Computed values

optB88-vdW//rev-vdW-DF2 gives the reaction Rh(acac)(cod)* → Rh(cyclo[CH2CH2CHCHCH2CHCHCH])(acac)* + H* on Rh(211) precovered with 7.9 O per nm² (1.78 nm² cell, acac: acetylacetonate, cod: 1,5-cyclooctadiene) (remark: the same calculation in rev-vdW-DF2 missed its lab check on clean surfaces' barriers; the surface itself rearranges; the barrier may be too high, as the path starts above the reactants' lowest state) an activation barrier from the adsorbed reactant of 1.17 eV.
rev-vdW-DF2 predicts that the bond scission CH3CH2I(a) → CH2CH2I(a) + H(a) on Ru(0001) with an ethylbenzene adlayer of 1.3 molecules/nm² (1.59 nm² cell, PhEt: ethylbenzene) (remark: this method missed its lab check on clean surfaces' barriers; a reactant or product has no intact minimum; further bonds break past the saddle) has an activation barrier from the adsorbed reactant of 0.13 eV.
RPBE//rev-vdW-DF2 gives the bond scission of adsorbed CH2CH(CH)O that gives CHCH(CH)O* and H* on iridium (100) an activation barrier from the adsorbed reactant of 0.64 eV.
r²SCAN+rVV10//rev-vdW-DF2 predicts that the reaction MoOCl3* → MoOCl2* + Cl* on Mo(110) precovered with 10.7 Si per nm² (1.12 nm² cell) (remark: the same calculation in rev-vdW-DF2 missed its lab check on clean surfaces' barriers; the surface itself rearranges) has an activation barrier from the adsorbed reactant of 0.34 eV.